| crystal | symmetry | case | functional | remark | result |
|---|---|---|---|---|---|
| FeIr2Rh | I-4m2 | (100) face, 5.6 Å film | optB88-vdW | doubtful: it includes the strain energy of another functional's geometry | specific surface energy 3.0 J m⁻² |
| Mg4AgIn5 | P4/mmm | (110) face, 6.8 Å film | DFT-PBEsol | - | vacuum work function 4.0 eV |
| Au3Sb2 | R-3m | (11-20) face, 4.0 Å film | DFT-PBEsol | - | specific surface energy 0.8 J m⁻² |
| NbW2 | P-3m1 | (10-10) surface, 7.8 Å film | DFT-PBEsol | - | vacuum work function 4.0 eV |
| LaAu3In4 | P4/mmm | Pt_{Au} (5-fold site), 1 in 12 | hybrid DFT (HSE06) | - | density of states within about 0.4 eV of the Fermi energy 0.366 states/eV per atom |
| MoRhCo2 | P3m1 | (11-20) face, 8.0 Å film | SOGGA | - | theoretical energy band gap 0.0 eV |
| Ba2SrCa | P4/mmm | - | DFT (r2SCAN) | - | density of states within about 0.4 eV of the Fermi energy 1.508 states/eV per atom |
| Ca2Pd6Ge3 | P31m | neutral Pd_{Ge}, 33-atom cell, from the pure elements | DFT-PBEsol | - | formation energy E_f 1.5 eV |
| copper disulphide | R-3m | (11-20) face, 12.7 Å film | DFT (r2SCAN) | - | specific surface energy 0.5 J m⁻² |
| FePt4Ni3 | I4/mmm | (100) face, 3.8 Å film | DFT-PBEsol | - | density of states within about 0.2 eV of the Fermi energy 1.454 states/eV per atom; maximum atom-resolved spin moment 3.194 μ_B |
| BiSbS2I2 | Pmn21 | 2D sheet, 2 layers | PET-OMat-S+D3(BJ) (machine-learned potential) | - | energy of cleavage 0.4 J m⁻² |
| Sr2CoCuP2 | P-6m2 | (11-20) face, 5.9 Å film | DFT-PBEsol | - | total magnetic moment per atom 0.1 Bohr magnetons per atom |
| alpha-caesium perrhenate | I41/amd | (001) face, 14.7 Å film | r²SCAN+rVV10 | doubtful: it includes the strain energy of another functional's geometry | specific surface energy 0.2 J m⁻² |
| Zr5Ag | P4/mmm | neutral Va_{Zr} (site 1 of 3), 24-atom cell, Ag-rich | mBEEF | doubtful: it includes the strain energy of another functional's geometry | formation energy E_f 2.2 eV |
| Zr2Pd2Ag2InAl | P-4m2 | neutral Al_{In}, 32-atom cell, from the pure elements | DFT-PBEsol | - | formation energy E_f -0.2 eV |
| ScNbPd6 | P4/mmm | - | hybrid DFT (HSE06) | - | density of states within about 0.4 eV of the Fermi energy 0.291 states/eV per atom |
| Y3Rh2PdIn3 | P-62m | (10-10) face, 6.5 Å film | SCAN+rVV10 | - | vacuum work function 3.3 eV |
| LaCo2AsN | Cmcm | - | optPBE-vdW | - | density of states within about 0.4 eV of the Fermi energy 0.816 states/eV per atom; spin polarisation in the vicinity of the Fermi level -7.34 %; maximum atom-resolved spin moment 0.599 μ_B |
| IrPtCuAl | F-43m | Pd_{Pt}, 1 in 8 | DFT (r2SCAN) | - | density of states within about 0.4 eV of the Fermi energy 0.379 states/eV per atom |
| MgNbPd6 | P4/mmm | neutral Mg vacancy, 32-atom cell | HISS | - | density of states within about 0.4 eV of the Fermi energy 0.317 states/eV per atom |
| Pb3SnS4 | Pmm2 | neutral Pb-on-S antisite (site 2 of 3), 32-atom cell, from the pure elements | DFT-PBEsol | doubtful | formation energy E_f 2.6 eV |
| BaIr | P63/mmc | (11-20) face, 10.9 Å film | r²SCAN+SOC | doubtful: it includes the strain energy of another functional's geometry | specific surface energy 0.7 J m⁻² |
| Zr5Sb4 | P63/mcm | Hf_{Zr} (7-fold site), 10% Hf | vdW-DF | - | density of states within about 0.4 eV of the Fermi energy 0.601 states/eV per atom |
| LaNi2Al3 | P6/mmm | - | DFT-PBEsol | - | density of states within about 0.4 eV of the Fermi energy 0.643 states/eV per atom |